[harmonic transition-state theory on r²SCAN+rVV10//rev-vdW-DF2] the reaction C2H4* → CH2CH* + H* on Rh(211) (remark: the same calculation in rev-vdW-DF2 missed its lab check on barriers; the slab's lower magnetic state isn't used): log₁₀ of the forward rate constant k_f (s⁻¹) at 200 °C = 9.2, log₁₀ of the forward rate constant k_f (s⁻¹) at 300 °C = 9.8, log₁₀ of the forward rate constant k_f (s⁻¹) at 400 °C = 10.3, log10 of the reverse rate constant in s⁻¹ at 300 °C, per site at unit coverages = 8.6, log10 of the probability of reaction per surface impingement from the gas at 300 °C = 0.0